Computed values

Formula & Symmetry & System & Method & Result & measured \\
\hline
zirconium platinum sulfide (ZrPtS4) & - & two-dimensional structure & PBE & average nearest-neighbor distance 2.458 Å; thickness between the outermost atoms 2.981 Å; cell parameter a 3.632 Å; b-axis length 5.955 Å; average of the 6 shortest interatomic distances from the Zr site 2.572 Å & - \\
Co-Ni-Cu compound Co2NiCu2 & No. 160 & -0.5% biaxial strain in the (0001) plane & PBEsol & net magnetic moment μ 0.71 μB per atom & - \\
VMoC2 & P4/mmm & +0.75% biaxial strain in the (110) plane & PET-OMAD-S (machine-learned potential) & atomic volume 9.6 Å^3/atom & - \\
TaSbSe5 & P2/m & - & PBE & electronic density of states near the Fermi level (within about 0.4 eV) 0.435 states/eV per atom & - \\
TaNbCN & P3m1 & - & PBEsol & electronic density of states near the Fermi level (within about 0.2 eV) 0.602 states/eV per atom; average electron speed at the Fermi level 3.771 10⁵ m/s & - \\
Pt2PdNiGe4 & Pm & -1.5% uniaxial strain along [001] & PBEsol & atomic volume 15.3 Å^3/atom & - \\
HgBe2SeTe2 & No. 119 & - & PET-OMAD-S (machine-learned potential) & formation energy -0.33 eV per atom & - \\
ordered MoSe0.5Te1.5 & - & two-dimensional structure, -1% uniaxial strain along a shortest lattice vector & HSE06 & calculated band-gap energy 1.68 eV & - \\
scheelite-type NaO4I & No. 88 & +3% biaxial strain in the (001) plane & GLLB-SC & calculated band-gap energy 4.58 eV & - \\
indium gallium zinc oxide (InGaZnO4) & No. 160 & -1.5% uniaxial strain along [0001] & PBEsol & cell parameter a 3.334 Å; lattice constant c 25.41 Å; mass per unit volume 6.391 g/cm3; average nearest-neighbor distance 1.979 Å; smallest first-neighbour distance of gallium 1.925 Å; maximum distance from Ga to its first-shell neighbors 1.958 Å & InGaZnO4 (amorphous): density = 5.9 g/cm³ (film, X-ray reflectivity) \\
ordered Mg0.75Hg0.25F2 & No. 47 & - & HSE06@PBE & calculated min. direct gap 5.142 eV & - \\
Cd2ZnS3 & I-4m2 & -3% biaxial strain in the (001) plane & PBE & atomic volume 23.3 Å^3/atom & - \\
simple cubic Ge & Pm-3m & - & revPBE & electronic density of states near the Fermi level (within about 0.4 eV) 0.491 states/eV per atom & - \\
lead lanthanum tin oxide (PbLaSn2O6) & No. 155 & - & LDA & formation energy -2.02 eV per atom & - \\
rubidium lithium tantalum oxide (RbLiTa2O6) & No. 38 & -3% biaxial strain in the (001) plane & HSE06@PBE & calculated min. direct gap 5.078 eV & - \\
hafnium tantalum nitride (Hf5TaN6) & No. 38 & -0.8% biaxial strain in the (001) plane & SevenNet-0 (machine-learned potential) & strain energy per atom 2.125 meV/atom; avg. in-plane stress (+ = tension) -3.685 GPa & - \\